Task: estimate the PET-MAD-S 1.6 (machine-learned potential) result for Zr3Ir2CuAl3 [P-62m, No. 189].
Answer: bulk modulus 142 GPa

Q: What does r2SCAN give for Cs2Ag2ThS4 [C2/m, No. 12]?
A: The density is 5.483 g/cm³, the mean distance to the nearest neighbour is 2.819 Å, the lattice constant a is 15.40 Å, the lattice constant b is 4.249 Å, the lattice constant c is 8.238 Å and the β of the conventional cell is 108.9 °.